Relaxed structures from a DFT study of Pt on Hf's site in HfZrO4 (P21)

They can include metastable forms and reference structures, such as a clean host or a free molecule. Learned potentials proposed many of the starting structures, and made any amorphous part.

A periodic cell (Hf15O64PtZr16, charge +1, net moment 1 μB), relaxed in DD-RSH-CAM with forces of up to 0.23 eV/Å left:
96
Lattice="-0.0046 0 10.5321 10.0993 0 5.2652 -0.0023 10.1551 5.266" pbc="T T T"
O 2.15 0.633 1.98
Zr 1.173 2.529 2.439
O 2.854 3.25 3.325
O 0.099 1.287 3.746
O 5.214 1.265 3.815
O 0.175 6.39 3.841
O 0.177 3.83 4.052
O 2.836 0.759 4.541
O 7.854 0.781 4.513
O 2.852 5.808 4.528
Hf 3.859 2.528 5.087
Hf 1.176 5.083 5.427
O 2.211 3.317 5.966
O 7.251 3.278 5.99
O 2.206 8.228 5.953
O 10.035 1.257 6.291
O 4.886 1.248 6.426
O 4.905 6.317 6.444
O 4.887 3.782 6.713
O 2.199 0.758 7.233
O 7.252 0.765 7.165
O 2.194 5.796 7.187
O 7.267 5.839 7.157
Zr 6.233 2.519 7.731
Zr 1.16 2.569 7.701
Zr 6.263 7.596 7.733
Zr 1.221 7.548 7.814
Zr 3.874 5.047 8.053
Zr 8.928 5.085 8.052
Zr 3.904 10.126 8.09
O 7.883 3.321 8.613
O 2.87 8.348 8.633
O 7.936 8.354 8.636
O 2.847 3.248 8.655
O 5.042 1.254 9.093
O 5.218 6.334 9.08
O 0.162 6.361 9.126
O 5.224 3.812 9.345
O 0.169 3.862 9.33
O 5.233 8.876 9.341
O 0.16 8.895 9.401
O 7.813 0.8 9.77
O 2.835 5.837 9.796
O 7.906 5.852 9.795
O 2.57 0.687 9.954
Hf 8.912 2.55 10.334
Hf 3.89 2.609 10.396
Hf 3.882 7.581 10.365
Hf 8.926 7.623 10.366
Hf 1.177 5.072 10.708
Hf 6.262 5.074 10.688
Hf 1.195 10.133 10.701
Hf 6.249 10.153 10.68
O 7.249 3.299 11.248
O 2.22 3.324 11.272
O 2.258 8.401 11.287
O 7.301 8.407 11.285
O 9.951 1.265 11.601
O 4.806 1.245 11.702
O 4.898 6.337 11.707
O 9.935 6.37 11.743
O 4.883 3.797 11.947
O 9.908 3.826 11.937
O 4.913 8.866 11.959
O 9.994 8.889 12.036
O 7.221 0.778 12.418
O 2.203 5.847 12.439
O 7.255 5.842 12.421
Zr 6.244 2.545 13.006
Zr 1.221 7.62 13.033
Zr 6.26 7.594 13.004
Zr 3.87 10.086 13.233
Zr 8.9 0.023 13.304
Zr 3.851 5.056 13.319
Zr 8.916 5.094 13.327
Zr 8.862 10.147 13.363
O 7.851 3.367 13.895
O 2.894 8.352 13.891
O 7.923 8.37 13.903
O 10.058 1.439 14.125
O 5.213 6.332 14.339
O 5.193 3.805 14.606
O 5.241 8.879 14.597
O 0.181 9.004 14.751
O 7.881 5.871 15.067
Hf 8.933 2.519 15.565
Hf 3.926 7.555 15.6
Hf 8.919 7.608 15.669
Hf 6.257 5.029 15.955
Hf 6.201 10.146 15.972
Pt 1.199 9.923 16.273
O 7.274 8.418 16.543
O 9.936 6.345 17.002
O 9.922 3.788 17.222
O 4.877 8.861 17.228
O 9.976 8.883 17.299
